Calculated properties

a free-standing (001) film of 6 cation layers cut from monoclinic (P21/c) HfO2, bare by r²SCAN+rVV10 (remark: not checked against measurements) → surface formation energy (mean of both faces) 2.03 J/m2, energy with respect to the bulk monoclinic (P21/c) phase 557.6 meV per cation, absolute difference in E_vac between the top and bottom surfaces 0.00 eV
m-Hf₀.₅Zr₀.₅O₂ (111) slab in vacuum (P21/c, 5 cation layers), Hf and Zr in alternate planes, with 3 NH3 taken up on each face per 49 Å² cell by r²SCAN+rVV10 (remark: not checked against measurements) → surface formation energy (mean of both faces, relative to the crystal and free NH3 at 0 K) 0.52 J/m2, formation energy relative to monoclinic P21/c bulk and gas-phase NH₃ at 0 K 158.2 meV per cation, binding energy per adsorbed NH₃ relative to the pristine film (negative for favorable binding) -1.148 eV
a free-standing (100) film of 16 cation layers cut from tetragonal (P42/nmc) ZrO2, indexed on a 3.6 × 3.6 × 5.2 Å cell, bare by PBEsol on r²SCAN+rVV10 geometries (remark: not checked against measurements) → surface formation energy (mean of both faces) 1.28 J/m2, energy with respect to the bulk monoclinic (P21/c) phase 265.4 meV per cation, E(parent bulk) − E(monoclinic P21/c bulk) 78.7 meV per cation, absolute difference in E_vac between the top and bottom surfaces 0.00 eV
PtSi(1 0 0) surface (Pnma, orthorhombic), outer planes as cut: Si/Si/Pt/Pt at depths of 0.0/0.8/1.8/1.9 Å, axes: 5.7 × 3.6 × 6.0 Å by rev-vdW-DF2 (remark: not checked against measurements) → surface formation energy (at mid-range chemical potentials) 1.74 J/m2, surface formation energy (Si-poor limit) 1.94 J/m2, surface formation energy (Si-rich limit) 1.55 J/m2
freestanding rutile-type TiO₂ (P42/mnm) nanosheet with (101) faces and a thickness of 6 cation layers, 2×1 cell, with 5 HF taken up on each face per 50 Å² cell by one-shot HSE06 on r²SCAN+rVV10 orbitals and geometries (remark: not checked against measurements) → surface formation energy (mean of both faces, relative to the crystal and free HF at 0 K) -1.04 J/m2, binding energy per adsorbed HF relative to the pristine film (negative for favorable binding) -1.336 eV
free-standing (110) film of 10 cation layers cut from zinc blende (F-43m) AlN, indexed on a 4.4 × 4.4 × 4.4 Å cell, bare by one-shot HSE06 on r²SCAN+rVV10 orbitals and geometries (remark: not checked against measurements) → surface formation energy (mean of both faces) 2.46 J/m2, total energy with respect to the bulk wurtzite structure (space group P63mc) 464.7 meV per cation, energy of the crystal that it was cut from relative to the bulk wurtzite (P63mc) phase 51.4 meV per cation